PBE0-D3(BJ) on r²SCAN+rVV10 geometries run on amorphous SiO2 (low density), reaction Si-O + H2O → Si-OH + H-O of one molecule with one Si-O bond, one representative site, d(Si–O) = 1.63 Å, ∠Si–O–Si = 127°, attacked Si bound to 4 O, leaving O to 2 Si (remark: barely checked against measurements; the glass is a bond-switching model; probably about 0.2 eV too low, to judge by coupled cluster on molecules) finished: transition-state energy (relative to the free gas and the empty glass) = 1.43 eV, activation barrier (from the molecule's lowest state beside the bond) = 1.87 eV